DFT results

(100)-oriented Ir<sub>2</sub>Co<sub>4</sub>Pt surface (Imm2), 5.2 Å film; LDA (remark: doubtful: it includes the strain energy of another functional's geometry); surface energy γ 3.4 J/m2
Ti2Pt2NiCuAl2 (P-4m2), Ga substituting for Cu, 1 in 4; r2SCAN; ΔE<sub>sub</sub> 0.3 eV